Computed values

crystal & symmetry & system & experimental value & theory & remark & result \\
\hline
LiSbF6 & R-3, no. 148 & Hg_Li defect, 1 in 4 & - & evGW0@r2SCAN & - & calculated maximum bandgap in the neighbourhood of the Fermi energy 4.311 eV; calculated occupied-unoccupied gap 3.355 eV \\
La3Mn2Sb3O14 & R-3m, no. 166 & - & - & GGA-PBEsol & doubtful & calculated maximum bandgap in the neighbourhood of the Fermi energy 0.600 eV \\
PbSnTe2 & Amm2, no. 38 & Sb_Sn defect, 1 in 6 & - & optB88-vdW & - & calculated maximum bandgap in the neighbourhood of the Fermi energy 0.247 eV; calculated occupied-unoccupied gap 0.000 eV \\
Cd2Zn2Se3Te & Pm & P substituting for Se (site 5 of 6), 1 in 12 & - & r2SCAN+D3(BJ)-ATM & doubtful: the moment doesn't fit the electron count, so bands are partly filled on this k-mesh & calculated maximum bandgap in the neighbourhood of the Fermi energy 0.705 eV; calculated occupied-unoccupied gap 0.000 eV \\
Ba3As2O8 & R-3m & H substituting for O (2-fold site), 1 in 16 & - & HSE & - & calculated maximum bandgap in the neighbourhood of the Fermi energy 2.225 eV; calculated occupied-unoccupied gap 1.835 eV; total magnetic moment per cell 1 Bohr magnetons \\
fergusonite LuNbO4 & - & Ca_Lu defect, 1 in 4 & - & WC & doubtful: the moment doesn't fit the electron count, so bands are partly filled on this k-mesh & calculated maximum bandgap in the neighbourhood of the Fermi energy 3.663 eV; calculated occupied-unoccupied gap 0.000 eV \\
In3Ga2AlAs6 & Pm, no. 6 & Er_Al defect, 1 in 4 & - & HSE06+SOC & - & calculated maximum bandgap in the neighbourhood of the Fermi energy 1.120 eV; calculated occupied-unoccupied gap 0.595 eV \\
KLi6BiO6 & R-3m, no. 166 & Si_Bi defect, 1 in 4 & - & GGA-PBEsol & - & calculated maximum bandgap in the neighbourhood of the Fermi energy 2.617 eV; calculated occupied-unoccupied gap 0.000 eV \\
CsK2Sb & Fm-3m & Ra substituting for Cs, 1 in 8 & undoped CsK2Sb (Fm-3m): band gap 1.0 eV & LAK & - & calculated maximum bandgap in the neighbourhood of the Fermi energy 1.399 eV; calculated occupied-unoccupied gap 0.000 eV \\
Cu2ZnSiS3Se & Cm & - & - & HSE & - & calculated maximum bandgap in the neighbourhood of the Fermi energy 2.303 eV; calculated occupied-unoccupied gap 2.303 eV \\
Ti3SiO8 & Cm, no. 8 & V_O^{0} defect (site 5 of 8), 36-atom cell & - & HSEsol & - & calculated maximum bandgap in the neighbourhood of the Fermi energy 2.467 eV; calculated occupied-unoccupied gap 1.919 eV \\
RbNa2Bi & Pmmn, no. 59 & As_Bi defect, 25% As & - & CAM-B3LYP & - & calculated maximum bandgap in the neighbourhood of the Fermi energy 2.461 eV; calculated occupied-unoccupied gap 2.461 eV \\